Relaxed structures from a DFT study of interstitial B at the C core of the basal 30° Shockley partial in SiC (P63mc)

They can include metastable forms and reference structures, such as a clean host or a free molecule. Learned potentials proposed many of the starting structures, and made any amorphous part.

The defect in the dipole's cell (BC448Si448, charge +1), relaxed in r2SCAN:
897
Lattice="19.1785 -20.1684 -0.681 18.2296 20.1684 0.7312 0 0 12.3107" pbc="T T T"
Si 20.817 -2.2 0.134
C 15.349 -0.334 0.076
C 17.27 -17.957 0.191
Si 20.835 -17.334 0.194
C 20.888 -15.443 0.248
C 20.896 -5.353 0.243
Si 19.106 -4.731 0.23
C 19.049 -2.834 0.159
C 24.431 -2.8 0.186
Si 15.483 -2.226 0.194
Si 26.208 -2.137 0.197
C 10.299 -0.481 0.217
C 15.552 -15.435 0.285
Si 19.113 -14.81 0.259
C 19.142 -12.914 0.29
C 24.501 -12.926 0.314
Si 15.585 -12.29 0.324
Si 20.925 -12.29 0.291
C 15.593 -10.404 0.324
C 20.932 -10.398 0.302
Si 17.37 -9.774 0.302
Si 22.714 -9.762 0.323
C 17.361 -7.879 0.285
C 22.706 -7.861 0.318
Si 15.583 -7.265 0.3
Si 20.919 -7.245 0.284
C 15.559 -5.376 0.273
Si 13.779 -4.767 0.317
Si 24.473 -4.696 0.279
C 13.728 -2.865 0.28
Si 11.907 0.366 0.31
C 13.806 -12.904 0.364
C 10.257 -10.391 0.427
C 26.288 -10.403 0.384
Si 12.037 -9.777 0.376
C 12.034 -7.892 0.357
Si 10.254 -7.287 0.417
Si 26.284 -7.21 0.392
C 10.252 -5.406 0.425
C 26.28 -5.299 0.359
Si 10.251 -2.343 0.442
Si 28.07 -9.766 0.451
C 28.066 -7.855 0.477
Si 8.478 -4.785 0.501
Si 29.894 -4.698 0.543
C 31.673 -5.35 0.596
C 8.489 -2.897 0.55
C 29.939 -2.801 0.603
Si 5.004 -2.221 0.647
C 3.226 -2.843 0.662
Si 31.753 -2.191 0.689
C 5.093 -0.327 0.737
Si 8.646 0.257 0.67
C 31.879 -0.297 0.836
Si 3.333 0.312 0.769
Si 35.42 0.321 0.836
Si 30.141 0.344 0.91
C 3.429 2.201 0.871
Si 7.042 2.795 0.941
C 8.838 2.122 1
C 30.201 2.242 1.025
Si 33.739 2.844 0.961
C 7.088 4.688 0.996
Si 5.3 5.341 0.964
Si 7.11 7.863 1.04
Si 28.479 2.971 1.142
Si 10.696 5.305 1.125
Si 32.017 5.373 1.069
C 10.69 7.215 1.124
C 28.49 4.827 1.163
Si 26.71 5.42 1.241
C 26.708 7.298 1.232
Si 12.473 7.859 1.207
Si 28.488 7.903 1.172
C 12.465 9.756 1.216
Si 24.927 10.399 1.227
C 24.93 12.283 1.221
Si 12.472 12.925 1.248
C 24.997 2.252 1.315
C 12.503 4.706 1.267
C 23.182 4.753 1.322
Si 16.08 5.352 1.328
Si 21.405 5.373 1.343
C 16.052 7.247 1.283
C 21.384 7.265 1.309
Si 17.829 7.878 1.304
Si 23.154 7.897 1.284
C 17.818 9.766 1.292
C 23.15 9.777 1.265
Si 14.249 10.393 1.262
Si 19.597 10.4 1.292
C 14.253 12.292 1.282
C 19.604 12.293 1.299
Si 17.828 12.916 1.307
Si 23.158 12.909 1.268
C 17.853 14.805 1.338
C 23.177 14.794 1.298
Si 16.081 15.439 1.338
Si 21.411 15.432 1.335
Si 25.072 0.352 1.437
C 14.348 2.194 1.434
C 19.703 2.215 1.428
Si 12.542 2.831 1.382
Si 17.919 2.838 1.428
Si 23.223 2.865 1.372
C 17.865 4.725 1.358
C 16.132 17.334 1.399
Si 17.922 17.964 1.415
C 23.34 -0.297 1.526
Si 19.803 0.32 1.531
C 18.002 19.859 1.493
C 18.047 -0.322 1.568
Si 14.505 0.303 1.641
C 19.932 -17.96 1.718
Si 18.166 -17.329 1.738
C 16.39 -2.847 1.731
C 21.729 -2.822 1.695
Si 18.15 -2.212 1.685
Si 23.501 -2.181 1.689
C 18.216 -15.44 1.793
Si 16.446 -14.807 1.823
Si 21.79 -14.814 1.797
C 21.818 -12.915 1.828
Si 18.252 -12.291 1.834
C 18.26 -10.403 1.839
Si 20.039 -9.769 1.838
C 14.698 -7.886 1.848
C 20.031 -7.872 1.825
Si 18.249 -7.255 1.817
C 18.225 -5.365 1.781
C 23.581 -5.334 1.82
Si 16.443 -4.744 1.794
Si 21.783 -4.718 1.776
C 27.205 -2.721 1.816
Si 12.851 -2.252 1.837
C 12.762 -0.36 1.784
C 16.471 -12.914 1.854
Si 12.924 -12.278 1.913
Si 23.605 -12.292 1.85
C 12.928 -10.399 1.906
C 23.61 -10.396 1.869
Si 14.705 -9.777 1.867
Si 25.393 -9.758 1.914
C 25.387 -7.847 1.92
Si 12.919 -7.279 1.886
Si 23.598 -7.23 1.861
C 12.904 -5.392 1.873
Si 27.19 -4.653 1.904
Si 9.364 -9.777 1.974
C 9.363 -7.899 1.96
Si 7.589 -7.279 2.021
Si 28.965 -7.222 2.034
C 7.598 -5.4 2.045
Si 11.128 -4.785 1.96
C 11.101 -2.876 1.99
C 28.975 -5.317 2.051
Si 5.835 -4.751 2.105
Si 7.65 -2.254 2.131
Si 29.051 -2.159 2.144
Si 32.581 -4.721 2.159
C 5.872 -2.857 2.165
C 32.631 -2.825 2.227
Si 2.348 -2.208 2.212
C 7.789 -0.362 2.224
Si 34.43 -2.201 2.265
C 2.425 -0.313 2.287
Si 0.668 0.319 2.312
Si 6.007 0.292 2.288
Si 27.634 0.549 2.348
C 34.52 -0.306 2.364
Si 32.761 0.329 2.401
C 6.12 2.179 2.446
Si 4.338 2.823 2.43
C 29.273 -0.293 2.455
C 32.844 2.219 2.495
C 4.393 4.715 2.487
Si 9.778 2.735 2.626
Si 31.092 2.86 2.566
C 9.793 4.649 2.627
C 31.125 4.75 2.614
Si 7.998 5.314 2.56
C 8.008 7.223 2.585
C 27.618 2.369 2.705
Si 29.37 5.417 2.694
C 29.377 7.295 2.703
Si 9.791 7.854 2.653
C 9.787 9.757 2.68
Si 11.569 10.396 2.746
Si 25.851 2.917 2.825
C 25.827 4.791 2.798
Si 13.403 5.346 2.807
Si 24.054 5.397 2.845
C 13.378 7.24 2.763
C 18.721 7.256 2.85
C 24.043 7.282 2.821
Si 15.157 7.872 2.811
Si 20.495 7.885 2.846
Si 25.818 7.902 2.777
C 15.145 9.762 2.807
C 20.486 9.771 2.829
C 25.815 9.778 2.758
Si 16.927 10.397 2.829
Si 22.262 10.402 2.809
C 11.569 12.302 2.772
C 16.932 12.292 2.842
C 22.268 12.291 2.809
Si 15.153 12.917 2.83
Si 20.495 12.915 2.838
C 11.611 2.136 2.897
C 22.355 2.23 2.93
C 15.195 4.719 2.871
C 20.527 4.736 2.893
Si 18.748 5.362 2.89
C 15.178 14.808 2.861
C 20.517 14.802 2.868
Si 18.749 15.436 2.886
C 18.796 17.33 2.943
C 26.052 -0.247 2.99
Si 22.445 0.335 3.045
C 17.045 2.208 2.98
Si 15.252 2.834 2.959
Si 20.578 2.848 2.952
C 20.697 -0.311 3.09
Si 17.174 0.313 3.1
C 19.05 -2.834 3.238
Si 20.816 -2.199 3.213
C 15.44 -0.337 3.152
C 17.269 -17.957 3.268
Si 20.832 -17.332 3.271
C 20.887 -15.442 3.326
Si 19.112 -14.809 3.337
C 15.571 -5.382 3.349
C 20.896 -5.354 3.322
Si 19.107 -4.731 3.308
C 13.764 -2.878 3.345
C 24.446 -2.787 3.262
Si 15.51 -2.227 3.268
Si 26.235 -2.117 3.281
Si 11.808 0.257 3.326
C 15.553 -15.435 3.362
C 13.807 -12.905 3.441
C 19.141 -12.914 3.368
C 24.499 -12.922 3.391
Si 15.586 -12.291 3.401
Si 20.925 -12.29 3.369
C 15.594 -10.406 3.4
C 20.932 -10.398 3.38
Si 17.371 -9.776 3.379
Si 22.714 -9.763 3.401
C 12.034 -7.898 3.434
C 17.365 -7.882 3.362
C 22.706 -7.862 3.395
Si 15.588 -7.269 3.378
Si 20.919 -7.245 3.362
C 26.282 -5.299 3.435
Si 13.795 -4.772 3.39
Si 24.479 -4.689 3.356
C 10.256 -10.392 3.504
C 26.288 -10.402 3.462
Si 12.037 -9.781 3.452
Si 28.07 -9.765 3.528
Si 10.252 -7.299 3.488
Si 26.285 -7.21 3.469
C 10.248 -5.428 3.496
C 28.067 -7.854 3.554
Si 8.477 -4.795 3.585
Si 29.893 -4.699 3.626
C 8.478 -2.918 3.647
Si 10.234 -2.326 3.606
C 31.672 -5.35 3.675
C 3.217 -2.845 3.736
C 29.935 -2.803 3.694
Si 4.992 -2.221 3.72
Si 31.748 -2.187 3.774
C 5.07 -0.326 3.795
Si 3.319 0.313 3.834
Si 8.589 0.264 3.849
C 31.859 -0.293 3.932
Si 35.421 0.321 3.913
C 3.424 2.203 3.948
Si 30.101 0.352 4.005
Si 7.031 2.806 4.024
Si 33.739 2.845 4.038
Si 5.297 5.346 4.043
C 8.812 2.139 4.088
C 30.204 2.24 4.109
C 7.082 4.696 4.075
Si 32.018 5.373 4.146
Si 7.11 7.863 4.118
C 10.223 -0.508 4.156
Si 28.474 2.927 4.229
C 28.485 4.802 4.245
Si 10.701 5.304 4.197
C 10.692 7.215 4.2
Si 28.487 7.903 4.25
C 12.506 4.693 4.33
Si 26.712 5.414 4.319
C 26.709 7.294 4.309
Si 12.473 7.861 4.284
C 12.465 9.758 4.294
C 23.149 9.776 4.342
Si 14.25 10.393 4.339
Si 24.926 10.398 4.304
C 24.929 12.281 4.298
Si 12.472 12.925 4.326
Si 23.157 12.908 4.344
C 24.996 2.261 4.39
Si 12.546 2.804 4.426
Si 23.223 2.865 4.448
C 17.867 4.727 4.438
C 23.181 4.753 4.4
Si 16.082 5.355 4.408
Si 21.405 5.373 4.42
C 16.054 7.249 4.362
C 21.383 7.265 4.387
Si 17.83 7.879 4.383
Si 23.154 7.896 4.361
C 17.819 9.766 4.37
Si 19.597 10.4 4.37
C 14.253 12.293 4.359
C 19.604 12.293 4.376
Si 17.828 12.916 4.385
C 17.853 14.805 4.416
C 23.173 14.792 4.372
Si 16.081 15.439 4.415
Si 21.407 15.431 4.411
Si 25.111 0.369 4.498
C 14.364 2.192 4.496
C 19.708 2.216 4.509
Si 17.924 2.84 4.508
C 16.132 17.334 4.476
Si 17.921 17.964 4.492
C 23.359 -0.288 4.588
Si 19.809 0.321 4.618
C 18.002 19.859 4.57
C 18.06 -0.321 4.661
Si 14.556 0.299 4.667
C 19.931 -17.959 4.797
Si 18.165 -17.33 4.816
C 16.397 -2.848 4.815
C 21.731 -2.819 4.772
Si 18.155 -2.21 4.768
Si 23.505 -2.173 4.763
C 12.866 -0.373 4.753
C 18.215 -15.44 4.871
Si 16.445 -14.807 4.902
Si 21.787 -14.81 4.875
C 16.471 -12.913 4.932
C 21.817 -12.913 4.906
Si 18.252 -12.291 4.912
Si 23.605 -12.292 4.929
C 18.26 -10.403 4.918
C 23.61 -10.396 4.947
Si 14.709 -9.783 4.945
Si 20.039 -9.769 4.916
C 14.708 -7.898 4.925
C 20.031 -7.873 4.903
Si 18.25 -7.256 4.895
Si 23.598 -7.23 4.937
C 12.932 -5.427 4.945
C 18.228 -5.366 4.86
C 23.582 -5.334 4.894
Si 16.447 -4.744 4.873
Si 21.784 -4.716 4.853
C 27.196 -2.731 4.897
Si 12.884 -2.271 4.884
Si 12.925 -12.278 4.991
C 12.93 -10.4 4.984
Si 25.393 -9.758 4.991
C 9.362 -7.899 5.039
C 25.388 -7.846 4.997
Si 12.933 -7.297 4.961
Si 11.158 -4.85 5.016
Si 27.188 -4.657 4.982
C 11.176 -3.017 5.018
Si 9.364 -9.778 5.052
Si 7.587 -7.282 5.1
Si 28.964 -7.223 5.112
C 7.59 -5.407 5.123
C 28.972 -5.321 5.13
Si 5.826 -4.758 5.181
Si 32.583 -4.722 5.236
C 5.842 -2.87 5.241
Si 7.599 -2.252 5.197
Si 29.022 -2.147 5.223
C 32.637 -2.828 5.303
Si 2.347 -2.208 5.291
Si 34.433 -2.201 5.342
C 7.611 -0.358 5.295
C 2.426 -0.313 5.366
C 34.528 -0.306 5.439
Si 0.667 0.318 5.391
Si 5.92 0.303 5.366
C 29.16 -0.262 5.516
Si 32.773 0.331 5.47
C 6.098 2.188 5.524
Si 4.328 2.833 5.509
C 32.848 2.22 5.573
Si 31.096 2.862 5.64
C 4.387 4.721 5.565
Si 8.001 5.314 5.635
Si 9.798 2.744 5.684
C 9.798 4.654 5.702
C 31.127 4.751 5.691
C 8.009 7.224 5.662
Si 9.792 7.854 5.73
C 27.59 2.372 5.779
Si 29.371 5.419 5.763
C 13.376 7.235 5.838
C 29.377 7.296 5.778
C 9.787 9.757 5.757
C 25.815 9.777 5.835
Si 11.569 10.396 5.823
C 11.569 12.302 5.85
C 10.249 -0.519 5.911
C 11.643 2.157 5.95
Si 25.836 2.928 5.9
C 15.192 4.717 5.948
C 25.821 4.797 5.878
Si 13.399 5.338 5.878
Si 24.051 5.4 5.923
C 18.721 7.256 5.929
C 24.041 7.284 5.899
Si 15.156 7.87 5.889
Si 20.495 7.885 5.924
Si 25.817 7.901 5.854
C 15.145 9.761 5.885
C 20.486 9.771 5.907
Si 16.927 10.396 5.907
Si 22.262 10.402 5.887
C 16.932 12.292 5.919
C 22.268 12.291 5.887
Si 15.153 12.917 5.908
Si 20.495 12.915 5.916
C 15.179 14.808 5.939
C 20.517 14.802 5.946
C 25.945 -0.285 6.047
C 22.359 2.23 6.01
Si 15.247 2.83 6.028
Si 20.58 2.848 6.033
C 20.528 4.736 5.973
Si 18.748 5.362 5.97
Si 18.748 15.436 5.964
C 18.795 17.331 6.022
Si 22.457 0.336 6.118
Si 27.588 0.553 6.142
C 17.041 2.207 6.057
C 15.422 -0.333 6.235
C 20.705 -0.311 6.173
Si 11.879 0.269 6.174
Si 17.163 0.313 6.185
C 17.269 -17.957 6.347
Si 20.83 -17.331 6.35
C 19.052 -2.833 6.321
C 24.43 -2.799 6.342
Si 15.507 -2.224 6.347
Si 20.819 -2.199 6.293
C 15.552 -15.435 6.441
C 20.886 -15.441 6.404
Si 19.112 -14.809 6.415
C 19.141 -12.913 6.446
Si 20.925 -12.289 6.447
C 17.365 -7.882 6.44
Si 20.92 -7.245 6.44
C 15.57 -5.38 6.428
C 20.897 -5.353 6.399
Si 19.108 -4.73 6.388
Si 24.473 -4.696 6.434
C 13.76 -2.874 6.425
Si 26.208 -2.137 6.353
C 13.806 -12.905 6.52
C 24.502 -12.926 6.469
Si 15.585 -12.292 6.48
C 15.594 -10.406 6.481
C 20.932 -10.398 6.458
C 26.288 -10.402 6.539
Si 12.037 -9.781 6.531
Si 17.371 -9.775 6.458
Si 22.714 -9.762 6.479
C 12.034 -7.898 6.512
C 22.706 -7.861 6.473
Si 15.588 -7.268 6.454
Si 26.284 -7.21 6.548
C 26.28 -5.299 6.514
Si 13.793 -4.769 6.463
Si 10.253 -2.331 6.478
C 10.257 -10.393 6.583
Si 28.07 -9.765 6.606
C 28.066 -7.854 6.632
Si 10.252 -7.299 6.568
C 10.248 -5.429 6.568
Si 8.479 -4.791 6.648
Si 29.895 -4.698 6.699
C 8.488 -2.908 6.687
Si 8.653 0.245 6.746
C 31.673 -5.349 6.752
C 3.213 -2.846 6.817
C 29.939 -2.801 6.759
Si 4.985 -2.222 6.799
Si 31.753 -2.191 6.845
C 5.05 -0.327 6.891
Si 3.309 0.314 6.925
C 31.88 -0.297 6.992
Si 35.419 0.321 6.993
C 3.421 2.204 7.027
Si 30.142 0.344 7.065
C 8.848 2.113 7.142
Si 7.044 2.789 7.091
Si 33.738 2.845 7.116
C 7.09 4.686 7.15
Si 5.301 5.34 7.119
C 30.201 2.242 7.181
Si 32.017 5.373 7.225
Si 7.11 7.863 7.195
Si 28.479 2.97 7.298
C 28.49 4.827 7.319
Si 10.698 5.306 7.274
C 10.69 7.216 7.278
Si 28.488 7.901 7.328
C 12.502 4.697 7.408
Si 26.71 5.419 7.396
C 16.052 7.246 7.441
C 26.708 7.297 7.387
Si 12.473 7.858 7.361
Si 23.154 7.896 7.44
C 12.465 9.756 7.371
C 17.818 9.766 7.448
C 23.149 9.776 7.421
Si 14.249 10.393 7.417
Si 19.597 10.399 7.448
Si 24.926 10.397 7.382
C 14.253 12.292 7.437
C 24.928 12.279 7.377
Si 12.472 12.925 7.403
Si 23.157 12.906 7.423
C 24.997 2.252 7.472
Si 12.54 2.813 7.487
Si 23.223 2.865 7.529
C 17.864 4.725 7.517
C 23.181 4.753 7.479
Si 16.078 5.351 7.486
Si 21.405 5.373 7.499
C 21.384 7.265 7.466
Si 17.829 7.878 7.461
C 19.604 12.293 7.454
Si 17.827 12.916 7.463
C 17.853 14.805 7.494
C 23.172 14.79 7.453
Si 16.08 15.439 7.494
Si 21.406 15.43 7.49
Si 25.073 0.352 7.594
C 14.347 2.193 7.571
C 19.702 2.215 7.587
Si 17.917 2.838 7.586
C 16.132 17.334 7.555
Si 17.92 17.964 7.572
C 18.044 -0.321 7.745
C 23.341 -0.297 7.684
Si 14.488 0.303 7.726
Si 19.802 0.321 7.699
C 18.001 19.859 7.651
Si 18.15 -2.211 7.848
Si 23.501 -2.181 7.847
C 12.736 -0.36 7.775
C 19.931 -17.959 7.875
Si 18.165 -17.329 7.894
C 18.215 -15.44 7.949
C 18.225 -5.365 7.938
Si 21.783 -4.718 7.932
C 16.389 -2.845 7.896
C 21.729 -2.822 7.854
Si 12.846 -2.251 7.939
Si 16.446 -14.807 7.979
Si 21.79 -14.813 7.952
C 16.471 -12.913 8.011
C 21.819 -12.915 7.984
Si 18.252 -12.291 7.99
Si 23.606 -12.293 8.006
C 18.26 -10.402 7.996
C 23.61 -10.396 8.024
Si 14.705 -9.777 8.022
Si 20.039 -9.769 7.994
C 14.699 -7.887 8.002
C 20.031 -7.872 7.981
Si 12.92 -7.28 8.037
Si 18.249 -7.255 7.973
Si 23.598 -7.23 8.017
C 12.907 -5.394 8.019
C 23.581 -5.334 7.976
Si 16.443 -4.742 7.951
C 27.206 -2.721 7.972
Si 12.924 -12.278 8.07
C 12.928 -10.399 8.062
Si 9.364 -9.778 8.13
Si 25.393 -9.759 8.069
C 9.362 -7.899 8.117
C 25.387 -7.847 8.076
Si 11.13 -4.795 8.076
Si 27.191 -4.654 8.059
C 11.103 -2.893 8.053
Si 7.588 -7.28 8.175
Si 28.965 -7.222 8.189
C 7.595 -5.402 8.196
C 28.975 -5.317 8.206
Si 5.832 -4.753 8.256
Si 32.581 -4.721 8.315
C 5.864 -2.861 8.311
Si 7.637 -2.255 8.253
Si 29.051 -2.159 8.299
C 7.751 -0.363 8.316
C 32.632 -2.825 8.383
Si 2.346 -2.208 8.371
Si 34.431 -2.201 8.421
C 2.421 -0.313 8.45
Si 5.988 0.291 8.414
C 34.52 -0.306 8.521
Si 0.666 0.319 8.472
Si 27.635 0.55 8.503
C 29.273 -0.293 8.61
Si 32.761 0.329 8.557
C 6.119 2.177 8.596
Si 4.338 2.824 8.583
C 4.393 4.715 8.642
C 32.845 2.219 8.651
Si 31.092 2.86 8.722
Si 7.999 5.314 8.712
C 8.008 7.223 8.739
Si 9.778 2.743 8.758
C 9.793 4.652 8.777
C 31.125 4.75 8.77
Si 29.37 5.417 8.85
Si 9.791 7.854 8.807
C 9.787 9.757 8.835
C 27.619 2.368 8.861
C 13.374 7.233 8.917
C 29.377 7.295 8.859
Si 25.818 7.902 8.932
C 25.815 9.777 8.914
Si 11.569 10.396 8.901
C 11.569 12.302 8.927
C 11.622 2.171 9.022
Si 25.851 2.917 8.981
C 15.186 4.71 9.028
C 25.827 4.791 8.954
Si 13.395 5.335 8.956
Si 18.746 5.362 9.047
Si 24.055 5.397 9.001
C 18.721 7.255 9.006
C 24.043 7.282 8.976
Si 15.155 7.869 8.967
Si 20.494 7.885 9.002
C 15.144 9.76 8.962
C 20.486 9.771 8.985
Si 16.926 10.396 8.984
Si 22.262 10.402 8.965
C 16.932 12.292 8.997
C 22.268 12.291 8.966
Si 15.153 12.917 8.986
Si 20.495 12.915 8.994
C 15.178 14.808 9.017
C 20.517 14.802 9.025
Si 18.748 15.436 9.043
C 26.053 -0.247 9.146
C 17.026 2.203 9.136
C 22.353 2.23 9.087
Si 15.233 2.822 9.106
Si 20.576 2.848 9.11
C 20.526 4.736 9.05
C 18.795 17.33 9.101
Si 11.811 0.318 9.204
Si 22.445 0.335 9.204
C 15.348 -0.335 9.312
C 20.695 -0.312 9.252
Si 17.127 0.311 9.262
C 17.269 -17.957 9.424
Si 20.835 -17.333 9.426
C 19.047 -2.834 9.399
C 24.447 -2.787 9.418
Si 15.485 -2.225 9.421
Si 20.815 -2.2 9.372
Si 26.236 -2.117 9.437
C 15.553 -15.435 9.518
C 20.889 -15.443 9.481
Si 19.113 -14.81 9.492
C 19.142 -12.914 9.524
C 24.501 -12.925 9.547
Si 20.925 -12.29 9.524
C 20.932 -10.398 9.536
Si 17.37 -9.774 9.535
C 17.361 -7.879 9.517
Si 15.583 -7.265 9.532
Si 20.919 -7.245 9.518
C 15.56 -5.374 9.504
C 20.895 -5.354 9.478
Si 13.78 -4.765 9.54
Si 19.105 -4.73 9.466
Si 24.479 -4.689 9.511
C 13.728 -2.859 9.494
C 13.807 -12.904 9.597
Si 15.586 -12.29 9.557
C 15.593 -10.404 9.557
C 26.288 -10.403 9.617
Si 12.037 -9.777 9.608
Si 22.714 -9.763 9.557
C 12.033 -7.892 9.589
C 22.705 -7.862 9.551
Si 10.253 -7.289 9.64
Si 26.285 -7.21 9.624
C 10.249 -5.41 9.639
C 26.282 -5.299 9.59
Si 10.227 -2.373 9.617
C 10.257 -10.389 9.661
Si 28.07 -9.765 9.683
C 28.067 -7.855 9.709
Si 8.472 -4.793 9.729
C 10.247 -0.494 9.715
C 31.672 -5.35 9.83
Si 29.893 -4.699 9.781
C 8.473 -2.91 9.776
C 29.935 -2.803 9.849
C 3.224 -2.844 9.893
Si 5.002 -2.221 9.873
Si 31.748 -2.187 9.929
Si 8.582 0.262 9.904
C 5.09 -0.327 9.95
Si 3.331 0.312 9.993
C 31.859 -0.293 10.088
Si 35.422 0.321 10.07
C 3.429 2.201 10.103
Si 30.101 0.352 10.161
C 8.83 2.126 10.227
Si 7.038 2.801 10.173
Si 33.739 2.845 10.194
C 7.086 4.692 10.228
Si 5.299 5.343 10.197
C 30.204 2.24 10.265
Si 32.018 5.373 10.302
Si 7.11 7.863 10.273
Si 28.474 2.927 10.384
C 28.486 4.803 10.4
Si 10.695 5.303 10.352
C 10.689 7.213 10.356
Si 12.472 7.858 10.439
Si 28.487 7.905 10.406
C 12.464 9.755 10.449
C 24.996 2.261 10.545
C 12.497 4.69 10.489
Si 26.712 5.414 10.474
C 16.051 7.245 10.518
C 21.384 7.265 10.543
C 26.709 7.295 10.465
Si 17.828 7.877 10.538
Si 23.154 7.897 10.517
C 17.818 9.765 10.526
C 23.15 9.777 10.498
Si 14.249 10.392 10.495
Si 19.597 10.399 10.525
Si 24.927 10.399 10.46
C 14.253 12.292 10.515
C 19.604 12.292 10.532
C 24.93 12.283 10.455
Si 12.472 12.925 10.481
Si 17.827 12.916 10.541
Si 23.158 12.909 10.5
C 23.176 14.793 10.529
Si 12.531 2.805 10.587
Si 23.224 2.866 10.603
C 17.862 4.724 10.593
C 23.181 4.754 10.555
Si 16.077 5.35 10.562
Si 21.405 5.374 10.576
C 17.853 14.805 10.572
Si 16.081 15.439 10.571
Si 21.41 15.431 10.567
C 16.133 17.334 10.632
Si 17.922 17.964 10.65
C 23.361 -0.289 10.743
Si 25.112 0.37 10.653
C 14.328 2.179 10.657
C 19.698 2.214 10.664
Si 17.913 2.836 10.663
C 18.003 19.859 10.729
C 18.029 -0.323 10.813
Si 14.441 0.298 10.834
Si 19.792 0.319 10.771
C 21.733 -2.82 10.927
Si 18.141 -2.212 10.922
Si 23.506 -2.174 10.918
C 12.607 -0.369 10.939
C 19.934 -17.961 10.952
Si 18.167 -17.331 10.971
C 18.216 -15.441 11.026
Si 21.79 -14.813 11.03
C 18.22 -5.364 11.015
C 23.582 -5.335 11.05
Si 16.436 -4.741 11.029
Si 21.785 -4.717 11.008
C 16.375 -2.843 10.97
Si 12.847 -2.305 11.045
Si 16.446 -14.807 11.057
C 16.471 -12.913 11.088
C 21.818 -12.915 11.061
Si 12.924 -12.277 11.146
Si 18.252 -12.291 11.068
Si 23.606 -12.293 11.084
C 12.928 -10.397 11.139
C 18.259 -10.402 11.073
C 23.61 -10.396 11.102
Si 14.706 -9.778 11.1
Si 20.039 -9.769 11.072
Si 25.393 -9.758 11.147
C 14.701 -7.889 11.081
C 20.029 -7.872 11.058
Si 12.924 -7.285 11.117
Si 18.247 -7.254 11.051
Si 23.598 -7.23 11.093
C 12.913 -5.403 11.101
Si 27.188 -4.657 11.137
C 27.197 -2.731 11.053
B 10.819 -0.523 11.087
Si 9.366 -9.772 11.208
C 9.367 -7.888 11.195
C 25.388 -7.847 11.153
Si 11.134 -4.826 11.172
C 11.111 -2.959 11.167
Si 7.589 -7.277 11.255
Si 28.965 -7.224 11.267
C 7.597 -5.398 11.279
C 28.973 -5.321 11.285
Si 5.832 -4.753 11.337
Si 7.627 -2.248 11.35
Si 32.582 -4.723 11.391
C 5.863 -2.863 11.395
Si 2.355 -2.208 11.447
Si 29.022 -2.147 11.378
C 7.699 -0.355 11.439
C 32.636 -2.828 11.458
Si 34.433 -2.201 11.497
C 2.439 -0.313 11.524
Si 0.674 0.318 11.548
Si 5.97 0.297 11.513
C 34.527 -0.306 11.595
Si 32.773 0.33 11.626
C 29.16 -0.262 11.671
C 6.114 2.183 11.677
C 32.848 2.22 11.728
Si 4.337 2.828 11.663
C 4.391 4.717 11.72
Si 31.096 2.862 11.796
C 31.126 4.751 11.847
Si 7.998 5.313 11.791
C 8.008 7.223 11.818
C 27.59 2.372 11.934
Si 9.787 2.744 11.853
C 9.796 4.652 11.858
Si 29.372 5.419 11.919
C 29.377 7.297 11.933
Si 9.791 7.853 11.886
C 9.787 9.757 11.912
C 25.821 4.798 12.033
Si 13.395 5.336 12.036
C 13.374 7.233 11.994
Si 15.155 7.869 12.044
Si 25.818 7.904 12.009
C 15.144 9.76 12.04
C 25.817 9.78 11.991
Si 11.569 10.396 11.979
Si 22.263 10.403 12.042
C 11.569 12.301 12.005
C 22.269 12.293 12.043
C 11.646 2.181 12.148
Si 25.837 2.928 12.055
C 15.186 4.71 12.103
C 20.528 4.735 12.126
Si 18.747 5.362 12.123
Si 24.051 5.401 12.078
C 18.721 7.255 12.083
C 24.042 7.285 12.054
Si 20.495 7.885 12.079
C 20.487 9.771 12.063
Si 16.926 10.396 12.062
C 16.932 12.291 12.075
Si 15.153 12.916 12.063
Si 20.496 12.916 12.071
C 15.179 14.807 12.094
C 20.519 14.803 12.102
Si 18.75 15.437 12.12
C 25.946 -0.285 12.202
C 17.026 2.204 12.213
C 22.357 2.23 12.163
Si 15.233 2.823 12.192
Si 20.578 2.847 12.185
C 18.8 17.332 12.178
C 20.703 -0.312 12.32
Si 17.127 0.31 12.332
Si 22.456 0.335 12.269
Si 27.589 0.553 12.297
